Simulation summary

In33Bi31O (indium bismuth oxide) (Pm, monoclinic); r2SCAN+rVV10; E_f -0.05 eV per atom
Sr16AuHf15O48 (strontium gold hafnium oxide) (P-1, triclinic); r2SCAN; E_f -3.50 eV per atom
AgK4AsSe (R3m, rhombohedral); r2SCAN+rVV10; E_f -0.72 eV per atom
Na3Ba2Th3F18 (sodium barium thorium fluoride) (Im-3m, cubic); r2SCAN; E_f -4.04 eV per atom
Tm2O2(CN2) (P-3m1); r2SCAN+rVV10; E_f -2.51 eV per atom
In2Zr9N9 (indium zirconium nitride) (I4/mmm, tetragonal); r2SCAN; E_f -1.68 eV per atom
CrNb2SiO10 (P-4); r2SCAN+rVV10; E_f -2.56 eV per atom
Cu5Sc3In2O10 (C2221); r2SCAN; E_f -2.07 eV per atom
CrSi11O25 (P2); r2SCAN; E_f -2.81 eV per atom
Cu2NiO4 (C2/m); r2SCAN; E_f -0.75 eV per atom
GeSb2O6 (P312, trigonal); r2SCAN+D4; E_f -1.56 eV per atom
ordered Ge0.5Si0.5O2 (C2/c, monoclinic); HSEsol; E_f -2.34 eV per atom
LiAlC (lithium aluminum carbide) (Pnma, orthorhombic); r2SCAN; E_f -0.23 eV per atom
ordered Hf0.8Zr0.2Ni3 (P4/mmm, tetragonal); r2SCAN; E_f -0.45 eV per atom
Ni-Zn-Ga-Sn compound Ni8Zn3Ga3Sn10 (R3m, rhombohedral); r2SCAN; E_f -0.19 eV per atom
Ni2AlSi (nickel aluminum silicide) (Fm-3m, cubic); r2SCAN; E_f -0.54 eV per atom